Calculated properties

Zn2SnO4 (space group Cmmm) by r²SCAN shifted to the HSE06 gap → calculated blueshift of the absorption onset from the bandgap 0.15 eV, direct absorption onset at α = 10 μm⁻¹ 3.91 eV, α_direct at λ = 589 nm 0.00 per μm, theoretical maximum power conversion efficiency of a 0.5 μm thick solar cell from direct absorption 8.8 %
Sr3ScAs3 (space group Pnma) by r²SCAN+rVV10 shifted to the HSE06 gap → calculated blueshift of the absorption onset from the bandgap 0.18 eV, direct absorption onset at α = 10 μm⁻¹ 2.25 eV, α_direct at λ = 589 nm 3.3 per μm, theoretical maximum power conversion efficiency of a 0.5 μm thick solar cell from direct absorption 19.9 %
Ca2BiAt (space group R-3m) by r²SCAN+rVV10 shifted to the HSE06 gap → calculated blueshift of the absorption onset from the bandgap 0.20 eV, direct absorption onset at α = 10 μm⁻¹ 2.15 eV, α_direct at λ = 589 nm 8.7 per μm, theoretical maximum power conversion efficiency of a 0.5 μm thick solar cell from direct absorption 26.6 %
SmTbBr3 (space group C2/m) by r²SCAN+rVV10 shifted to the HSE06 gap (remark: 4f levels left out) → calculated blueshift of the absorption onset from the bandgap 0.13 eV, direct absorption onset at α = 10 μm⁻¹ 1.41 eV, α_direct at λ = 589 nm 21 per μm, theoretical maximum power conversion efficiency of a 0.5 μm thick solar cell from direct absorption 28.7 %
La10Bi8O27 (space group P1) by r²SCAN shifted to the HSE06 gap → calculated blueshift of the absorption onset from the bandgap 1.05 eV, direct absorption onset at α = 10 μm⁻¹ 4.17 eV, α_direct at λ = 589 nm 0.00 per μm, theoretical maximum power conversion efficiency of a 0.5 μm thick solar cell from direct absorption 4.0 %
Co2Sn3Te3 (space group R-3) by r²SCAN shifted to the HSE06 gap → calculated blueshift of the absorption onset from the bandgap 0.12 eV, direct absorption onset at α = 10 μm⁻¹ 1.62 eV, α_direct at λ = 589 nm 46 per μm, theoretical maximum power conversion efficiency of a 0.5 μm thick solar cell from direct absorption 28.6 %
Mn2HfS4 (space group P4122) by r²SCAN shifted to the HSE06 gap → calculated blueshift of the absorption onset from the bandgap 0.75 eV, direct absorption onset at α = 10 μm⁻¹ 2.95 eV, α_direct at λ = 589 nm 0.97 per μm, theoretical maximum power conversion efficiency of a 0.5 μm thick solar cell from direct absorption 15.5 %
NaLiTa2Se4 (space group P-3m1) by r²SCAN shifted to the HSE06 gap → calculated blueshift of the absorption onset from the bandgap 0.79 eV, direct absorption onset at α = 10 μm⁻¹ 1.77 eV, α_direct at λ = 589 nm 22 per μm, theoretical maximum power conversion efficiency of a 0.5 μm thick solar cell from direct absorption 12.6 %
PtSnO4 (space group Cmmm) by r²SCAN shifted to the HSE06 gap → calculated blueshift of the absorption onset from the bandgap 1.42 eV, direct absorption onset at α = 10 μm⁻¹ 3.85 eV, α_direct at λ = 589 nm 0.0093 per μm, theoretical maximum power conversion efficiency of a 0.5 μm thick solar cell from direct absorption 2.9 %
Na3Y2PuS6 (space group C2/m) by r²SCAN shifted to the HSE06 gap → calculated blueshift of the absorption onset from the bandgap 0.51 eV, direct absorption onset at α = 10 μm⁻¹ 4.29 eV, α_direct at λ = 589 nm 0.00 per μm, theoretical maximum power conversion efficiency of a 0.5 μm thick solar cell from direct absorption 3.8 %
Rb4AgAuBi2 (space group C2/m) by r²SCAN+rVV10 shifted to the HSE06 gap → calculated blueshift of the absorption onset from the bandgap 0.57 eV, direct absorption onset at α = 10 μm⁻¹ 2.15 eV, α_direct at λ = 589 nm 4.6 per μm, theoretical maximum power conversion efficiency of a 0.5 μm thick solar cell from direct absorption 18.2 %
Na2NpGeTe4 (space group P2/m) by r²SCAN+rVV10 shifted to the HSE06 gap → calculated blueshift of the absorption onset from the bandgap 0.15 eV, direct absorption onset at α = 10 μm⁻¹ 2.11 eV, α_direct at λ = 589 nm 9.9 per μm, theoretical maximum power conversion efficiency of a 0.5 μm thick solar cell from direct absorption 21.0 %